Calculated properties

When monoclinic PdV2AsTe (No. 11) is calculated with SG4, the D(E) averaged from about 0.2 eV below to about 0.2 eV above E_F is 0.783 states/eV per atom.